MgHgZn2Te4 (P3m1) by GGA-PBEsol → bulk modulus B_0 43 GPa
Rh5 Si3(010) surface (Pbam), 5.1 Å film by DFT-LDA → WF 4.34 eV
Co3N (tricobalt nitride) (P6322), B_{N}, 1 in 6 by r2SCAN+rVV10 (remark: doubtful: it includes the strain energy of another functional's geometry) → energy of substitution -0.19 eV
Sn3GeO8 (Pmmm), N substituting for O (site 4 of 4), 1 in 16 by HSE06@PBE → theoretical largest energy gap near the Fermi level 2.609 eV, theoretical occupied-unoccupied gap 2.609 eV, net spin magnetisation per cell 1 μB
Hf1 Ni1 Pt1 Zn1 (I-4m2), Sc_{Hf}, 1 in 8 by optPBE-vdW (remark: doubtful: it includes the strain energy of another functional's geometry) → energy of substitution -0.28 eV
ZrSnO4 (I-4m2), (100) surface, 4.0 Å film by r2SCAN meta-GGA → conduction band minimum below the vacuum level 4.59 eV
Fe3 P1 W2 (P63/mmc), Te_{P}, 1 in 6 by PBEsol+DMFT → maximum long-time d-shell magnetic moment in the paramagnetic phase 0.584 μB, maximum instantaneous local moment of a d shell 1.818 μB
HgZn5S6 (P3m1), neutral Zn vacancy (site 1 of 5), 36-atom cell by GGA-PBEsol → theoretical largest energy gap near the Fermi level 1.022 eV, theoretical occupied-unoccupied gap 0.000 eV